DFT results

Q: What does r2SCAN+rVV10 give for Si5H12 adsorbed on silanol-terminated α-cristobalite SiO2(101), 4.9 single (non-geminal) silanols per nm² (molecular adsorption, coverage 0.61 nm⁻²) (remark: this method missed its lab check)?
A: The adsorption energy (negative if bound) is -0.56 eV.

Task: estimate the ωB97M-V//r2SCAN+rVV10 result for dicobalt hexacarbonyl tert-butylacetylene adsorbed on amorphous HfO2 with 6.7 OH per nm² (molecular adsorption, coverage 0.42 nm⁻²) (remark: not checked against measurements; one small patch, and a learned potential made the glass).
Answer: adsorption energy (negative if bound) -1.24 eV

Q: What does rev-vdW-DF2 give for H2S adsorption on TiN(111) carrying a complete F overlayer in the positions of the next N plane (molecular adsorption, coverage 1.08 nm⁻²) (remark: not checked against measurements; an idealized termination)?
A: The adsorption energy (negative if bound) is -0.13 eV.

Task: estimate the r2SCAN+rVV10 result for InMe3 adsorbed on fluorinated α-Al2O3(0001), with 15.3 bridging F per nm² (coverage 0.73 per nm², intact) (remark: not checked against measurements).
Answer: adsorption energy (negative if bound) -0.45 eV

Task: estimate the RPBE-D3//r2SCAN+rVV10 result for SiMeCl3 adsorbed on Si(100)-(2×1), with one OH and one H on each dimer, and every OH on the same side of the row (molecular adsorption, coverage 0.85 nm⁻²) (remark: not checked against measurements; the clean slab may have lower forms).
Answer: adsorption energy (negative if bound) -0.43 eV

Q: What does optB88-vdW//rev-vdW-DF2 give for the MoOBr4 adsorbate on Mo(110) (remark: the same calculation in rev-vdW-DF2 missed its lab check; some starts fell apart, so it may be short-lived)?
A: The adsorption energy (negative if bound) is -6.45 eV and the formation energy (against Mo(s), HBr(g), H2O(g) and H2(g)) is -7.86 eV.

Q: What does rev-vdW-DF2 give for AlCl3 on clean C54-TiSi2(001) (molecular adsorption, coverage 0.64 nm⁻²) (remark: not checked against measurements; the thin slab distorts; counts from the monomer, though the vapour can be largely dimers; the surface is metastable, as it has a lower form; at best metastable, as a reacted form is lower in r2SCAN+rVV10; a bond of the surface opens)?
A: The adsorption energy (negative if bound) is -2.84 eV.

Q: What does r2SCAN+rVV10//rev-vdW-DF2 give for the CHICO adsorbate on Ru(0001) (remark: the same calculation in rev-vdW-DF2 missed its lab check; some starts fell apart, so it may be short-lived)?
A: The adsorption energy (negative if bound) is -3.69 eV and the formation energy (against H2O(g), CH4(g), HI(g) and H2(g)) is 1.44 eV.

Q: What does optB88-vdW//rev-vdW-DF2 give for PF3 on Si-terminated Mo3Si(110) (remark: the same calculation in rev-vdW-DF2 missed its lab check)?
A: The adsorption energy (negative if bound) is -1.43 eV and the formation energy (against HF(g), PH3(g) and H2(g)) is -2.97 eV.

Task: estimate the rev-vdW-DF2//r2SCAN+rVV10 result for the SiH2Cl2/β-Si3N4(0001) adsorption system, bare surface (molecular adsorption, coverage 0.67 nm⁻²) (remark: not checked against measurements; partly dissociated, with a bond stretched by over 18%; the surface is metastable, as it has a lower form; at best metastable, as a reacted form is lower in r2SCAN+rVV10).
Answer: adsorption energy (negative if bound) -3.19 eV

Task: estimate the vdW-DF2 result for CoCp(CO)2 adsorbed on bare Cu(111) (molecular adsorption, coverage 1.14 nm⁻²) (remark: the same calculation in r2SCAN+rVV10 missed its lab check).
Answer: adsorption energy (negative if bound) -0.51 eV